Task: estimate the r2SCAN+rVV10 result for LaYTe2N6 (Amm2).
Answer: density of states within about 0.2 eV of the Fermi level 0.167 states/eV per atom

Task: estimate the HSE06 result for Ca2ScWS3O3 (P1) (remark: doubtful: a missing or small moment may come from starting with too little spin, or none).
Answer: density of states within about 0.2 eV of the Fermi level 0.234 states/eV per atom

Q: What does r2SCAN give for ZrV3In2C2 (P3m1)?
A: The density of states within about 0.2 eV of the Fermi level is 0.661 states/eV per atom.

Task: estimate the PBEsol result for B3GaAs4 (P3m1) (on the lattice of B3GaP4).
Answer: density of states within about 0.2 eV of the Fermi level 0.133 states/eV per atom

Task: estimate the r2SCAN result for SrAuZn2Ga (Imm2).
Answer: density of states within about 0.2 eV of the Fermi level 0.454 states/eV per atom, Drude plasma energy (mean over directions) 5.567 eV and resistivity times mean free path, ρλ (mean over directions) 12.74 10⁻¹⁶ Ω m²

Task: estimate the MS1 result for Al2AgCu5 (P4/mmm).
Answer: density of states within about 0.2 eV of the Fermi level 0.294 states/eV per atom

Task: estimate the PBEsol result for Rb2PdF5 (P4/mmm) (at 2.5 GPa).
Answer: density of states within about 0.2 eV of the Fermi level 0.064 states/eV per atom

Q: What does OFR2 give for MoTeS4 (P2/m) (+1% biaxial strain in the (100) plane)?
A: The density of states within about 0.2 eV of the Fermi level is 0.225 states/eV per atom, the spin polarisation near the Fermi level is 99.03 % and the largest spin moment on one atom is 1.813 μB.

Task: estimate the r2SCAN result for MgCu3In2 (P-3m1).
Answer: density of states within about 0.2 eV of the Fermi level 0.261 states/eV per atom, Drude plasma energy (mean over directions) 7.087 eV, Drude plasma energy (in the basal plane) 7.119 eV, Drude plasma energy (along c) 7.023 eV, resistivity times mean free path, ρλ (mean over directions) 11.49 10⁻¹⁶ Ω m² and resistivity times mean free path, ρλ (in the basal plane) 11.62 10⁻¹⁶ Ω m²

Task: estimate the PBEsol result for CaRu2P2 (I4/mmm).
Answer: density of states within about 0.2 eV of the Fermi level 0.286 states/eV per atom

Q: What does PBEsol+SOC give for ScHf3Ti2 (P-62m)?
A: The density of states within about 0.2 eV of the Fermi level is 0.882 states/eV per atom.

Q: What does HISS give for As2O2Te (I4/mmm)?
A: The density of states within about 0.2 eV of the Fermi level is 0.088 states/eV per atom.

Q: What does HSE06 give for Ti4MoPd (P4/mmm)?
A: The density of states within about 0.2 eV of the Fermi level is 0.944 states/eV per atom.

Task: estimate the PBEsol result for Sc3Au2Sn3 (P-62m) (on the lattice of Sc3Ir2Sn3).
Answer: density of states within about 0.2 eV of the Fermi level 0.519 states/eV per atom

Q: What does HSE06 give for La2Rh2AlSi (P4mm) (on the lattice of La2Co2AlSi)?
A: The density of states within about 0.2 eV of the Fermi level is 0.367 states/eV per atom.

Task: estimate the PBEsol result for BaGeP (P-6m2).
Answer: density of states within about 0.2 eV of the Fermi level 0.486 states/eV per atom, mean Fermi velocity 6.209 10⁵ m/s, Drude plasma energy (mean over directions) 4.815 eV, Drude plasma energy (in the basal plane) 5.345 eV, Drude plasma energy (along c) 3.523 eV and resistivity times mean free path, ρλ (mean over directions) 16.13 10⁻¹⁶ Ω m²

Q: What does HSE06 give for Hf2ZrNbN4 (P4mm)?
A: The density of states within about 0.2 eV of the Fermi level is 0.322 states/eV per atom.

Task: estimate the HSE06 result for La3FeBi (R3m) (-1% biaxial strain in the (0001) plane).
Answer: density of states within about 0.2 eV of the Fermi level 0.687 states/eV per atom, energy relative to the unstrained cell 2.004 meV/atom and mean in-plane stress, positive in tension -1.155 GPa

Task: estimate the LAK result for Pd3CuSn2 (P4/mmm).
Answer: density of states within about 0.2 eV of the Fermi level 0.435 states/eV per atom

Task: estimate the r2SCAN result for CuPSe (Pmn21).
Answer: density of states within about 0.2 eV of the Fermi level 0.394 states/eV per atom, Drude plasma energy (mean over directions) 4.411 eV and resistivity times mean free path, ρλ (mean over directions) 15.74 10⁻¹⁶ Ω m²

Task: estimate the TM result for MgNiCuZn (F-43m).
Answer: density of states within about 0.2 eV of the Fermi level 0.416 states/eV per atom and mean Fermi velocity 7.821 10⁵ m/s

Q: What does r2SCAN+rVV10 give for Sc2RuNi (P4/mmm) (at 10 GPa)?
A: The density of states within about 0.2 eV of the Fermi level is 0.372 states/eV per atom.

Task: estimate the HSE06 result for WCr2 (Fd-3m).
Answer: density of states within about 0.2 eV of the Fermi level 0.743 states/eV per atom

Q: What does optB86b-vdW give for NbZn2Mg (P4/mmm) (on the lattice of NbZn2Al)?
A: The density of states within about 0.2 eV of the Fermi level is 0.434 states/eV per atom and the mean Fermi velocity is 4.399 10⁵ m/s.